We ran DFT-r2SCAN on an Al6PdMg(102) slab in P4/mmm and found that its surface formation energy is 1.04 J m⁻².
When Ni3As2O8 in Cmce is calculated with r2SCAN+U, by a search for non-collinear orders, the net magnetic moment (non-collinear calculation) is 0.00 μB per formula unit.
When InAuMg in F-43m is calculated with r2SCAN+rVV10, the magnetization M is 0.00 μB per atom.
When a Ti5HfMg4O16(001) slab in Cm is calculated with DFT-r2SCAN (remark: may be polar), the surface formation energy is 1.12 J m⁻².